Formula, Symmetry, System, Theory, Remark, Result
"Si(100)-(2×1), with one H on each dimer atom, then modified (H replaced by Br: 6.8 per nm²)", -, "recoil ejection of SiBr from the surface, kick along the outward normal to the group SiBr as a whole, which has 3 Si-Si bonds to the surface and whose Si lies 2.10 Å below the highest atom, 1.18 nm² cell at 0 K", r2SCAN molecular dynamics, not checked against measurements, estimated outward kinetic energy of the ejected SiBr after a recoil of 16.44 eV 6.09 eV; estimated outward kinetic energy of the ejected SiBr after a recoil of 17.36 eV 8.00 eV; estimated outward kinetic energy of the ejected SiBr after a recoil of 21.61 eV 13.28 eV
the aqueous equilibrium [Ga(H2O)6]³⁺ + C6H15NO3 ⇌ [Ga(C6H15NO3)(H2O)5]³⁺ + H2O, -, "ligand, in any protonation state: triethanolamine", ωB97M-V/SMD//B3LYP-D4 with no outer waters, this method missed its lab check; the method's mean absolute error on like measurements is 9.3 log units, log K for binding at 25 °C 12.7; standard reaction Gibbs energy at 25 °C -72.7 kJ mol⁻¹
amorphous ternary oxide containing indium and zinc in a mole ratio of 1 to 5, -, "Zn atom (neighbours O at 1.92, 1.96 and 1.97 Å; nearest metal Zn at 2.91 Å; 4.09 Å from the defect) at an O vacancy holding one H (charge 0; as H on metal; the missing O was bonded to 1 In and 3 Zn; nearest metals Zn at 1.9 Å, Zn at 2.2 Å, Zn at 2.2 Å, In at 2.7 Å and Zn at 3.1 Å)", LAK on r2SCAN geometries, not checked against measurements; a learned potential made the glass; it may ionize in a larger cell; the isotropic part lacks core polarization; this form is never the stable one in HSE06, a_iso(⁶⁷Zn) 155 MHz; smallest-magnitude ⁶⁷Zn A-tensor principal component 146 MHz; ⁶⁷Zn hyperfine tensor eigenvalue of second-largest magnitude 149 MHz; largest-magnitude principal component of the zinc-67 hyperfine interaction 171 MHz
InGaZnO4 in a low-density amorphous state at 5.53 g/cm³, -, "Zn atom (bonded to 4 O; 3.98 Å from the defect) (the lower in shift of 2 such) at an O vacancy holding one H (charge -1; as H on metal; the missing O was bonded to 1 Ga and 2 Zn; nearest metals Zn at 1.2 Å, Zn at 1.8 Å, Ga at 1.9 Å, Zn at 3.3 Å and Ga at 3.8 Å)", DFT (r2SCAN), "not checked against measurements; a learned potential made the glass; it may ionize in a larger cell; metals trap two of the electrons, and in HSE06 such forms are almost never as stable as charge +1; without the cell's charged background, about 0.2 eV higher per unit of positive charge; with the core hole its sign may differ", "Zn 1s binding energy shift in the initial-state approximation, relative to the Zn mean in the pristine film -0.25 eV; initial-state contribution to the Zn 1s binding energy shift, referenced to the same atom with no defect present -0.24 eV"
gaseous MnCp(C2Me2)(CO)⁻, -, "quartet, anion of: (2-butyne)(carbonyl)(cyclopentadienyl)manganese", r2SCAN-D4//ωB97X-D3(BJ), a ground state's spin is unsure, electronic energy of the doublet relative to the quartet -0.06 eV
amorphous indium gallium zinc oxide with an atomic ratio of In:Ga:Zn = 1:2:1, -, "Zn atom (with a share of the trapped electrons; neighbours O at 1.91, 2.16 and 2.23 Å; nearest metal Ga at 2.35 Å; 2.37 Å from the defect) at interstitial H (charge -1; as a hydroxyl; nearest metals Ga at 2.2 Å, Zn at 2.4 Å, Zn at 2.5 Å, Ga at 2.5 Å and Zn at 2.6 Å)", r2SCAN ΔSCF, "not checked against measurements; a learned potential made the glass; metals trap two of the electrons, and in HSE06 such forms are almost never as stable as charge +1; includes a lasting rearrangement of the glass; without the cell's charged background, about 0.2 eV higher per unit of positive charge", Zn 2p binding energy relative to the average for zinc in the defect-free film -0.33 eV
cubic yttrium oxide, -, "Co(Y), charge +2, spin 3, on the Y site with 6 O at a mean 2.28 Å, about C1 symmetry, nucleus: O with 4 Y at 2.20 to 2.37 Å, 5.39 Å from the atom with the most spin", hybrid DFT (HSE06), "a lower, rearranged state exists", net p-electron spin within the atom's projector augmented-wave sphere 0.055 electrons
diamond (carbon), -, "(As(C)–C(i)) defect complex, charge +2, C1 but nearly Cs symmetry, further mode above the host's phonon bands: the highest of 2, largest on a C with 4 C as neighbours", DFT (r2SCAN), -, vibrational frequency in the harmonic approximation 1405 cm⁻¹
a-Si3N4 with 4.3 NH2/nm² and 4.3 NH/nm², -, "etch step (*N)Si(OH)3 + H2O(g) → *NH + Si(OH)4(g) (H2O breaking the last Si-N back bond, with a neighbouring group of the surface as the proton's relay; once the site has reacted with 2 H2O), Si site with initial Si-O bond lengths of 1.63, 1.64 and 1.64 Å and Si-N of 1.71 Å, cleavage of the 1.71 Å bond, 1.16 nm² surface cell", HSE06-D3(BJ)//r2SCAN+rVV10, "not checked against measurements; one patch of a glass that a learned potential made; one site of one small amorphous model; the surface is metastable, as it has a lower form", pre-reaction adsorption energy (negative = favorable) -0.61 eV; ΔEr for the most favorable site identified (isolated reactants → isolated products) 0.66 eV
amorphous indium gallium zinc oxide with an atomic ratio of In:Ga:Zn = 2:1:2, -, "O atom (bonded to 1 In and 2 Ga; 3.64 Å from the defect) at interstitial H (charge +1; as a hydroxyl; nearest metals In at 2.6 Å, Zn at 2.7 Å, In at 2.7 Å, Ga at 2.7 Å and In at 3.0 Å)", HSE06 on r2SCAN geometries, such values missed their lab check; a learned potential made the glass, ¹⁷O quadrupole coupling constant (C_Q) 5.42 MHz
α-quartz GeO2, P3121, "Ti on Ge's site, net spin 1 μB at charge +1 and 0 μB at charge 0", DD-r2SCAN, the same atoms are lower as another defect; such values missed their lab check, emission bandwidth at 0 K for electron capture by a center of charge +1 0.65 eV
GeSe2 with an amorphous structure, -, "reaction Ge-Se + HCl → Ge-Cl + H-Se of one molecule with one Ge-Se bond, before the molecule arrives, at one 2.5 Å bond selected for its low-energy transition state, attacked Ge coordinated to 3 Se, leaving Se to 2 Ge at 93° to that bond", r2SCAN+rVV10, a learned potential made the glass, net Bader charge of the germanium atom under attack 0.70 e; Bader effective charge of the departing Se atom -0.56 e
Si–N bond cleavage by HF2⁻ at SiF2-NH in the SiF2NH(SiH2NH)3 ring (silicon nitride cluster model) in aqueous solution, -, "microsolvated by 3 extra waters, 1 mol/L etchant, associative route", r2SCAN-D4/SMD//B3LYP-D4, this method missed its lab check; the change with temperature is unreliable; ωB97M-V's Si-N barriers are far below those from measured etch rates, decadic logarithm of the Eyring–Polanyi rate per bond in s⁻¹ at 80 °C with etchant at 1 mol dm⁻³ 7.1
Sb-doped 2H-MoTe2 (P63/mmc) with 2.08% of Te sites substituted (5.4×10²⁰ cm⁻³), -, regular array of neutral impurities in a bulk layered crystal clamped at its undoped r2SCAN+rVV10 lattice, r2SCAN on r2SCAN+rVV10 geometries, not checked against measurements, Δ(E_VBM − EF) on switching on spin-orbit coupling for the pristine host in the rigid-band approximation (RBA) at the same p-type carrier density -0.018 eV
amorphous ternary oxide containing gallium and zinc in a mole ratio of 1 to 5, -, "Zn atom (bonded to 4 O; 3.39 Å from the defect) at an O vacancy (charge +2; the missing O was bonded to 2 Ga and 1 Zn; nearest metals Ga at 2.1 Å, Zn at 2.6 Å, Zn at 3.0 Å, Ga at 3.3 Å and Zn at 3.4 Å)", LAK on r2SCAN geometries, "such values missed their lab check; a learned potential made the glass; the sign means little, as η is near 1", ⁶⁷Zn NQCC (C_Q) -17.6 MHz
V_O–NH complex near the m-HfO2(001)/a-SiO2 interface, -, 0.7 Å from interface 1 in m-HfO2, DFT (r2SCAN), one site in one model; the passivant doesn't stay bonded at the defect; the defect moves or rebonds away from this site; the same calculation in HSE06 missed its lab check, "Et − EV (+4/+3, m-HfO2) 0.37 eV"
GaP (gallium phosphide), -, "Rh(Ga), spin magnetic moments of 0 and 1 μB in charge states +2 and +1, respectively", HISS, -, ΔQ in the one-dimensional configuration coordinate diagram (+2/+1) 2.13 amu^½ Å; largest atomic displacement between the +2 and +1 charge states 0.15 Å
aqueous-phase scission of the silicon–oxygen bond in SiF3-OSi(OH)3 (a molecular model for SiO2) by the F⁻ ion, -, "microsolvated by 6 extra waters, 1 mol/L etchant, associative route", r2SCAN-D4/SMD//B3LYP-D4, "this method missed its lab check; in ωB97M-V/SMD it lies below a neighboring minimum, so is no barrier from that side", "G_rel of the 3rd TS (H transfer, T = 25 °C, zero at separated reactants) -40.1 kJ mol⁻¹; relative Gibbs energy of TS4 (hydrogen transfer, 25 °C, separated reactants taken as zero) -35.8 kJ mol⁻¹"
the aqueous cleavage of the Si-O bond of Si(OSiH3)F2-OSiH3 (a cluster model of SiO2) by HF, -, "2 further explicit waters, etchant at 1 mol/L, associative path", ωB97M-V/SMD//B3LYP-D4, this method missed its lab check; the change with temperature is unreliable, decadic logarithm of the Eyring–Polanyi rate per bond in s⁻¹ at 80 °C with etchant at 1 mol dm⁻³ 5.3
bare Ni(111) surface, -, "ordered monolayer of the phosphonic acid C12H27O3P (R-PO(OH)2 → RPO3* + H2, R = dodecyl), 4.81 molecules/nm², 1 per cell", r2SCAN+rVV10 on rev-vdW-DF2 geometries, not checked against measurements; uncertain by about 0.2 μB, "FM slab spin moment difference, coated minus uncoated 0.1 μB per molecule"
"OH/H-terminated Ge(100)-(2×1) (one of each per dimer, all OH on the same side of the dimer row)", -, "band of the umbrella of CH3 bonded to N (6 modes per cell) at the reacting site after the step O-H* + Hf(NMe2)4 → O-Hf(NMe2)3* + HNMe2, 1.3 nm² per periodic cell", rev-vdW-DF2, not checked against measurements; the product may have lower forms, "infrared intensity I⊥ (per cell, field perpendicular to the surface plane) 1.8 km/mol"
SiH3N(CH3)2 adsorbed on Si-terminated IrSi(011) (axes b < a < c) precovered with 3.8 N(CH3)2 per nm², -, 1.57 nm² cell, rev-vdW-DF2, "the layer rearranges into a higher form than its reference, and a lower one may exist; it may split as it lands", net Bader charge of the adsorbate -0.05 e; adsorbate-induced work function change -0.33 eV; largest harmonic frequency of the adsorbed species 3077 cm⁻¹
rutile tin dioxide, -, "(Al(Sn)–Al(Sn)) defect complex, charge 0, spin 1, about C1 symmetry, nucleus: Sn with 6 O at 2.02 to 2.26 Å, 4.86 Å from the atom with the most spin", DD-PBE0 on HSE06 geometries, -, net unpaired spin inside the atomic Voronoi polyhedron -0.006 electrons
α-cristobalite SiO2(101) with a single-silanol density of 4.9 nm⁻², -, "reaction O-SiH2(NHtBu)* + H2O2 → O-SiH(NHtBu)(OH)* + H2O (oxidant's insertion; following O-H* + SiH2(NHtBu)2 → O-SiH2(NHtBu)* + tBuNH2; the grafted Si is bonded to one O of the surface), A_cell = 1.63 nm²", HSE06-D3(BJ)//r2SCAN+rVV10 with a CCSD(T) cluster correction, not checked against measurements, "adsorption energy prior to reaction (negative values indicate binding) -0.73 eV; reaction energy after byproduct desorption, relative to the separated reactants -4.84 eV; energy change on going from infinitely separated reactants to surface-bound products, before any desorb -5.56 eV; ΔE_des (gaseous product) 0.72 eV"
the gas-phase protolysis SiCl(CH3)(OCH3)2 + CH3OH → SiCl(OCH3)3 + CH4, -, -, CCSD(T)//ωB97X-D3(BJ), -, reaction enthalpy ΔHr (298 K) -112.8 kJ mol⁻¹
amorphous HfO2 with 6.7 F atoms/nm², -, "F atom (bonded to Hf of the surface; one of 2 alike) of reacted NF3 (split into NO (with O from the slab, with no bond to the surface) and 3 × F (on Hf)), θ = 0.84 nm⁻²", HSE06 ΔSCF on r2SCAN+rVV10 geometries, "its lab check passed, but had no case like this; one small patch, and a learned potential made the glass; the surface is metastable, as it has a lower form; other products may be lower", "EB(F 1s) (adsorbate-free surface E_vac = 0, calibrated to one experimental line) 689.93 eV"
near-interface Si vacancy at pseudomorphic Ge on Si(001), -, "2.1 Å into the Si from interface 1, at a site bonded to 4 Si", hybrid DFT (HSE06), one site in one model; the defect moves or rebonds away from this site; this method missed its lab check, "isotropic 29Si hyperfine splitting constant of the atom bearing the most spin density, in the -1 charge state -354.1 MHz"
gallium vacancy near the interface of HfO2 with the (0001) surface of GaN, -, "GaN side of interface 2, the N-face (000-1) of GaN facing HfO2, 4.2 Å in, 4 N neighbours", HISS, one site in one model; shallow levels aren't counted; the defect moves or rebonds away from this site; includes a wider rearrangement of the stack, stable charge state q at EF = EV (GaN) 4 e; stable defect charge state at EF = EC of GaN -3 e
bare RuAl(110), -, "ordered monolayer of the alkyne C10H18 (R-C≡CH → RCC* + ½ H2, R = octyl), 3.99 molecules per nm², 1 per cell", optB88-vdW on rev-vdW-DF2 geometries, not checked against measurements; r2SCAN+rVV10's magnetism here may be an artefact, "per-molecule reaction energy ΔEr (from the uncoated surface and gaseous reactant, ΔEr < 0 favorable) -2.97 eV"
amorphous In-Ga-Zn oxide (In:Ga:Zn = 3:1:1), -, "O atom (bonded to 4 In; 3.37 Å from the defect) at interstitial H (charge -1; as a hydroxyl; nearest metals In at 2.7 Å, In at 2.7 Å, In at 2.7 Å, In at 2.8 Å and Ga at 3.1 Å)", HSE06 on r2SCAN geometries, "such values missed their lab check; a learned potential made the glass; metals trap two of the electrons, and in HSE06 such forms are almost never as stable as charge +1; includes a lasting rearrangement of the glass", ¹⁷O quadrupole coupling constant (C_Q) -3.22 MHz
reaction Co(tmeda)Cl2* → Co(tmeda)Cl* + Cl* on Co/Si-terminated CoSi(100) precovered with 2.6 N(CH3)2 per nm², -, "1.56 nm² cell, tmeda: tetramethylethylenediamine", optB88-vdW//rev-vdW-DF2, the same calculation in rev-vdW-DF2 missed its lab check on clean surfaces' barriers; an adsorbed state may be short-lived; no saddle was found on the path, Ea along the proposed path (from the adsorbed reactant) 0.15 eV
reaction MoH2Cp2* → MoH2(Cp)* + (Cp)* on Mo(110) precovered with 10.3 CO per nm², -, slab cell with a surface area of 1.75 nm², harmonic transition-state theory on RPBE//rev-vdW-DF2, "an adsorbate's ring lies on the surface, and has nearly left its metal; an adsorbed state may be short-lived; the saddle has no imaginary mode on a rigid slab; may be too fast, as any rise to the separated fragments isn't counted; the reactant is unbound in this method, so this means little", "200 °C forward rate constant, log10(k/s⁻¹) 7.2; 300 °C forward rate constant, log10(k/s⁻¹) 8.3; 400 °C forward rate constant, log10(k/s⁻¹) 9.0"